Computed values

We ran rVV10 on ZrSn₂S₄Se₂ (P3m1) (under 4 GPa) (remark: without LO-TO splitting) and found that its maximum zone-center phonon frequency (no LO-TO splitting) is 337 1/cm.

When B19 MoRh (Pmma) (-1.2% uniaxial strain along [010]) is calculated with HISS (remark: without LO-TO splitting), the maximum zone-center phonon frequency (no LO-TO splitting) is 231 1/cm.

When AuSn₂ (R3̄m) is calculated with PET-OMat-S (machine-learned potential) (remark: doubtful: this method may have relaxed the cell to another structure than the given one; without LO-TO splitting), the maximum zone-center phonon frequency (no LO-TO splitting) is 94 1/cm.

When GeGa₄STe₆ (P3̄m1) is calculated with rVV10 (remark: without LO-TO splitting), the maximum zone-center phonon frequency (no LO-TO splitting) is 172 1/cm.